Calculations on Tl-doped 3C-SiC (F-43m) with 3.12% of the C sites substituted (1.5×10²¹ cm⁻³) (ordered neutral dopants, r2SCAN lattice parameters of the pristine host, site symmetry -43m) with DFT-r2SCAN (remark: not checked against measurements) yield a ⟨d_NN⟩ around Tl of 2.299 angstrom, a Tl displacement from the substitutional site of 0.00 angstrom, a magnetic moment per dopant atom of 1.05 μ_B and a mean nearest-neighbour distance at the substitution site in the pristine host of 1.887 angstrom.